Calculated properties

bare Pt(111), surface Pt atom (bonded to 9 Pt, and to Ti of the adsorbate; 0.2 Å above the adsorbate-free surface's top heavy atom) beside the adsorbed product of the step Ti(NMe2)4 → Ti(NMe2)3* + NMe2*, coverage 0.94 per nm² by PBEsol ΔSCF on r2SCAN+rVV10 geometries (remark: its lab check passed, but had no case like this; the program warned about the relaxation's electronic state; the product may have lower forms) → core-level Pt 4f7/2 binding energy (from the Fermi level, calibrated to one measured line) 71.28 eV, core-level Pt 4f7/2 binding-energy shift (relative to the substrate's own line) 0.22 eV